Ca2Mn(BO3)2 [C2/m, No. 12]
functional: r2SCAN+U
ΔHf: -2.91 eV per atom

Zr5Ni2Rh intermetallic [I4/mcm, No. 140]
functional: DFT (r2SCAN)
ΔHf: -0.41 eV per atom

rubidium magnesium indium bromide (Rb2Mg2InBr7) [I4/mmm, No. 139]
functional: r2SCAN+rVV10
ΔHf: -1.62 eV per atom

Tl2Cr3Se6 [C2/m]
functional: DFT (r2SCAN)
ΔHf: -0.73 eV per atom

ScTaIr2 intermetallic [P4/mmm, No. 123]
functional: DFT (r2SCAN)
ΔHf: -0.81 eV per atom

Sr7CaCo3Fe5O24 [Cm, No. 8]
functional: r2SCAN+U
ΔHf: -2.10 eV per atom

BaNi2In9 [P6/mmm]
functional: DFT (r2SCAN)
ΔHf: -0.27 eV per atom

potassium uranium chloride (K2UCl6) [P-1, No. 2]
functional: r2SCAN+U
ΔHf: -2.20 eV per atom
observed: K2UCl6 (phase not stated): formation enthalpy -461.8 kcal/mol (298 K)

Yb2Cu(SO4)2(TeO3)2 [P-1, No. 2]
functional: DFT (r2SCAN)
ΔHf: -1.86 eV per atom

LaAlSn intermetallic [P-6m2, No. 187]
functional: DFT (r2SCAN)
ΔHf: -0.68 eV per atom

silver chromium neptunium oxide (AgCrNpO6) [P-31c, No. 163]
functional: DFT (r2SCAN)
ΔHf: -2.03 eV per atom

VCrB3 [Cmcm]
functional: DFT (r2SCAN)
ΔHf: -0.64 eV per atom

Rb2AgNbSe4 [Fddd]
functional: r2SCAN+rVV10
ΔHf: -1.08 eV per atom

beryllium indium fluoride (BeInF5) [C2/c, No. 15]
functional: DFT (r2SCAN)
ΔHf: -3.09 eV per atom

titanium selenide (TiSe) [P-6m2, No. 187]
functional: DFT (r2SCAN)
ΔHf: -1.28 eV per atom
observed: TiSe (phase not stated): formation enthalpy -222 kJ/mol, or -1.15 eV/atom (298.15 K, provisional value, uncertainty 42 kJ/mol, phase homogeneity range uncertain, calorimetry)

Zr3TaFe8 intermetallic [R3m, No. 160]
functional: DFT (r2SCAN)
ΔHf: -0.15 eV per atom

V6Rh5Pt intermetallic [Immm, No. 71]
functional: DFT (r2SCAN)
ΔHf: -0.46 eV per atom

Bi(SO4)F [Pnma, No. 62]
functional: DFT (r2SCAN)
ΔHf: -1.68 eV per atom

Nb2Rh2InBi intermetallic [I-42d, No. 122]
functional: DFT (r2SCAN)
ΔHf: -0.36 eV per atom

lanthanum cobalt iridium arsenide (La2CoIr4As3) [P-4m2, No. 115]
functional: DFT (r2SCAN)
ΔHf: -0.79 eV per atom

Ca4Pd2Cu intermetallic [Cm, No. 8]
functional: DFT (r2SCAN)
ΔHf: -0.42 eV per atom

ScNb2C3 [Pnma]
functional: DFT (r2SCAN)
ΔHf: -0.74 eV per atom

calcium rhodium antimonide (CaRh3Sb2) [C2/m, No. 12]
functional: DFT (r2SCAN)
ΔHf: -0.68 eV per atom

lanthanum platinum iodide (LaPtI) [P-3m1, No. 164]
functional: r2SCAN+rVV10
ΔHf: -1.45 eV per atom

Mg2Ga6Sn intermetallic [Imm2, No. 44]
functional: DFT (r2SCAN)
ΔHf: -0.03 eV per atom

yttrium rhodium silicide (Y4Rh7Si6) [Im-3m, No. 229]
functional: DFT (r2SCAN)
ΔHf: -1.09 eV per atom

La3YNi4 intermetallic [Pmm2, No. 25]
functional: DFT (r2SCAN)
ΔHf: -0.28 eV per atom

silver manganese oxide (AgMn4O8) [C2/m, No. 12]
functional: r2SCAN+U
ΔHf: -1.63 eV per atom

lanthanum yttrium scandium telluride (La2YScTe4) [P2/m, No. 10]
functional: r2SCAN+rVV10
ΔHf: -1.62 eV per atom

Ti2CrCoRh2Al2 [P-4m2, No. 115]
functional: DFT (r2SCAN)
ΔHf: -0.75 eV per atom

Zr3FeZn2 intermetallic [P4/mmm, No. 123]
functional: DFT (r2SCAN)
ΔHf: -0.23 eV per atom

lanthanum palladium antimonide (LaPd4Sb) [Cmmm, No. 65]
functional: DFT (r2SCAN)
ΔHf: -0.79 eV per atom